Simulation summary

When Sr2PtAu [P4/mmm] is calculated with PET-OMat-S (machine-learned potential), the formation energy from the elements is -0.76 eV/atom.